{"formula": "RbK2LaBr6", "sg": "R3", "xc": "r2SCAN+D3(BJ)", "remark": "doubtful: it includes the strain energy of another functional's geometry", "enthalpy of formation [eV/atom]": -2.27}
{"formula": "LuBiO3", "sg": "R-3", "case": "at 2 GPa", "xc": "optB88-vdW", "average volume per atom [Å³ per atom]": 15.2}
{"formula": "GeHf2Nb2Si", "sg": "P4mm", "xc": "MACE-MPA-0 (machine-learned potential)", "remark": "without LO-TO splitting", "highest phonon wavenumber at q = 0 (without LO–TO splitting) [1/cm]": 342}
{"formula": "CdCrF6", "sg": "R-3", "xc": "r2SCAN", "largest atomic spin magnetic moment [μ_B]": 1.726}
{"formula": "Ba8P3Sb", "sg": "Amm2", "xc": "PET-MAD-S 1.6 (machine-learned potential)", "enthalpy of formation [eV/atom]": -1.01}
{"formula": "C2HfNb", "sg": "R-3m", "case": "(11-20)-plane biaxial strain: +3%", "xc": "rSCAN", "average v_F [10⁵ m/s]": 6.256}
{"formula": "AsBi2Sc4Te", "sg": "Cmmm", "xc": "PET-MAD-S 1.6 (machine-learned potential)", "modulus of rigidity (Hill average) [GPa]": 38.68, "polycrystalline Young's modulus (Hill) [GPa]": 96.70, "frequency of the highest optical mode at Γ in the computed cell [1/cm]": 235.5, "ΔH_mix relative to Sc4Bi3Te (Cmmm) and Sc4As3Te (Cmmm) [meV per atom]": 9.415, "Poisson's ratio (Hill)": 0.250, "polycrystalline longitudinal elastic wave velocity v_l [km s⁻¹]": 4.196}
{"formula": "perovskite KMgF3", "sg": "Pm-3m", "xc": "AFQMC", "atomization energy per atom [eV/atom]": 4.645}
{"formula": "antiperovskite Mn4N", "sg": "Pm-3m", "case": "+1.5% uniaxial strain along [001], other dimensions held", "xc": "LDA", "electronic density of states near the Fermi level (within about 0.2 eV) [states/eV per atom]": 1.321, "spin polarization near E_F [%]": 11.09, "largest atomic spin magnetic moment [μ_B]": 3.182, "experimental value": "unstrained Mn4N (Pm-3m): ordered moment 3.9 μB (for Mn, corner site, neutron diffraction)"}
{"formula": "MgRhZn", "sg": "Amm2", "case": "+1% biaxial strain in the (100) plane", "xc": "r2SCAN", "lattice parameter along the a axis [Å]": 4.238, "cell length b [Å]": 3.125, "cell length c [Å]": 13.38, "density ρ [g/cc]": 7.217, "average nearest-neighbor distance [Å]": 2.662, "shortest Zn–neighbor distance in the first coordination shell [Å]": 2.654}
{"formula": "BaCaAu2Bi2", "sg": "P-3m1", "case": "on the lattice of BaCaAu2Sb2", "xc": "PBEsol", "calculated electronic band gap [eV]": 0.00}
{"formula": "BLiN2Na2", "sg": "I4/mmm", "xc": "r2SCAN", "average volume per atom [Å³ per atom]": 13.3}
{"formula": "Cd2MgSe6Zn3", "sg": "P1", "xc": "r2SCAN", "average electron effective mass [m_0]": 0.13}
{"formula": "SnSi4Ge2C", "sg": "Pm", "case": "+2% biaxial strain in the (001) plane, other dimensions held", "xc": "PET-OMAD-S (machine-learned potential)", "minimum optical phonon frequency ω_min at the Γ point (imaginary modes negative) [1/cm]": 65.93}
{"formula": "Ac2SeSBr2", "sg": "P-4m2", "xc": "r2SCAN", "average electron effective mass [m_0]": 0.59}
{"formula": "In2SSe2", "sg": "I41md", "xc": "PBEsol", "static ε_r": 8.5}